Calculated properties

## LaNaSi2O6 (P4/mmm, tetragonal)
DFT-PBEsol results
volume per atom: 9.5 A^3/atom